Task: estimate the HSE06 hybrid DFT result for orthorhombic Sc3AsS2 in #71.
Answer: softest optical mode frequency at q = 0 (negative if unstable) 123.8 1/cm